| crystal | system | functional | remark | result |
|---|---|---|---|---|
| vacuum-separated HfO2 (111) slab containing 3 cation layers and constructed from the monoclinic structure (space group P21/c) | with 4 × (O replaced by 2 F) on each face per 49 Å² cell | r²SCAN+rVV10 | not checked against measurements | surface energy σ (mean of both faces, relative to the crystal and free HF and H2O at 0 K) -0.75 J/m2; energy with respect to the bulk monoclinic (P21/c) phase and isolated HF and H2O molecules at 0 K -380.7 meV per cation; oxygen-to-fluorine substitution energy of the bare film per O replaced by 2 F (reactant HF, byproduct H2O, negative if favorable) -1.864 eV; ionization energy shift with respect to the bare film (referenced to the bulk band edge, average of both faces) 2.66 eV |
| free-standing (111) slab of nonpolar orthorhombic (Pbcn) Hf0.5Zr0.5O2 with 2 cation layers | indexed on a 4.9 × 5.7 × 5.2 Å cell, Hf and Zr in alternate planes, bare | r²SCAN on r²SCAN+rVV10 geometries | not checked against measurements; it may have no barrier to the lower form; only metastable | surface energy σ (mean of both faces) 1.37 J/m2; vacuum-level difference ΔE_vac between the two sides (absolute value) 0.21 eV |
| vacuum-separated ZrO2 (111) slab containing 5 cation layers and constructed from the monoclinic structure (space group P21/c) | with 3 HCl taken up on each face per 49 Å² cell | r²SCAN on r²SCAN+rVV10 geometries | not checked against measurements | surface energy σ (mean of both faces, relative to the crystal and free HCl at 0 K) -0.01 J/m2; energy with respect to the bulk monoclinic (P21/c) phase and isolated HCl at 0 K -4.2 meV per cation |